First-principles data

Task: estimate the r2SCAN result for cubic LuWF₆ in Fm3̄m (remark: without LO-TO splitting).
Answer: highest Γ-point phonon frequency 635 cm⁻¹

Task: estimate the r2SCAN result for tetragonal ordered In₀.₂Al₀.₈Sb in I4̄m2 ((001) biaxial strain, ε = -1.6%).
Answer: lattice constant a 4.350 Å, c 31.72 Å, ρ 4.601 g/cm³, mean distance to the closest neighbouring atom 2.678 Å, distance from antimony to the closest atom in its first coordination shell 2.660 Å and largest Sb–ligand distance in the first coordination shell 2.791 Å

Task: estimate the GFN1-xTB (tight binding) result for trigonal Sn₅Si₂C in P3m1 (under an applied pressure of 2 GPa).
Answer: cell volume per atom 24 Å³ per atom

Task: estimate the LAK result for cubic MgLaYAl in F4̄3m.
Answer: formation energy -0.3 eV per atom

Q: What does r2SCAN give for cubic Mn₂CoAl in F4̄3m ([110], [001] shear strain component = +1.5%)?
A: The strain energy Es is 1.072 meV atom⁻¹ and the tangential stress is 1.803 GPa.

Task: estimate the r2SCAN+SOC result for monoclinic Y₄HfZrN₆ in C2/m.
Answer: DOS within ~0.4 eV of EF 0.186 states/eV per atom

Task: estimate the PBEsol on HSE06 bands + SOC result for trigonal SrMg₂N₂ in P3̄m1 (ε_[11̄00] = +1.5%, uniaxial).
Answer: direction-averaged μe at room temperature 317.5 cm²/(V s), μe along the stress axis at room temperature 295.1 cm²/(V s) and average electron mobility perpendicular to the stress at room temperature 328.7 cm²/(V s)

Q: What does MEAM (force field) give for L12 MnNi3 in Pm-3m (-2% uniaxial strain along [001]) (remark: without LO-TO splitting)?
A: The highest Γ-point phonon frequency is 328 cm⁻¹.

Q: What does r2SCAN+SOC give for trigonal In₂GeSTe₂ in P3m1?
A: The formation energy is -0.3 eV per atom.

Task: estimate the HSE06 result for rhombohedral ordered In₀.₅Al₀.₅Sb in R3m.
Answer: formation energy -0.2 eV per atom

Task: estimate the TASK result for tetragonal RbNa₂NbO₄ in I4̄2m (remark: doubtful).
Answer: hole conductivity effective mass (directional harmonic mean) 4.585 m_e

Task: estimate the r2SCAN result for orthorhombic CsLiCdTeSe in C222₁.
Answer: formation energy -1.2 eV per atom